DFT results

C5 Mo1 Si3 Ta1 (R3m)
functional: r2SCAN
lowest ω$_{opt}$(Γ) (< 0 if imaginary): 71.22 cm⁻¹

Ag3SO4F (P-43m), at 4 GPa
functional: PBEsol+D3(BJ)
lowest ω$_{opt}$(Γ) (< 0 if imaginary): -32.97 cm⁻¹

Ca2NiPtGa (Imm2), at 3 GPa
functional: PBEsol
lowest ω$_{opt}$(Γ) (< 0 if imaginary): 102.0 cm⁻¹

F2 H1 Na3 (Immm), [001] axis strained uniaxially by -0.8%
functional: PBEsol
lowest ω$_{opt}$(Γ) (< 0 if imaginary): 152.3 cm⁻¹
direction-averaged optical dielectric constant: 2.231
long-wavelength index of refraction (isotropic average): 1.494

Cs1 I1 O4 (F$\bar{4}$3m)
functional: PBEsol
lowest ω$_{opt}$(Γ) (< 0 if imaginary): -84.28 cm⁻¹
direction-averaged optical dielectric constant: 2.464
long-wavelength index of refraction (isotropic average): 1.570
double refraction (n$_{e}$ − n$_{o}$): 0.000

Ge2 Pb3 Se2 Te3 (Imm2)
functional: r2SCAN
lowest ω$_{opt}$(Γ) (< 0 if imaginary): -112.8 cm⁻¹

Ga3 In1 S1 Te3 (P3m1), at 0.5 GPa
functional: MACE-MPA-0+D3(BJ) (machine-learned potential)
lowest ω$_{opt}$(Γ) (< 0 if imaginary): 23.94 cm⁻¹

Ca1 O6 Ru1 Sr2 (I4/m)
functional: SevenNet-0 (machine-learned potential)
lowest ω$_{opt}$(Γ) (< 0 if imaginary): -79.72 cm⁻¹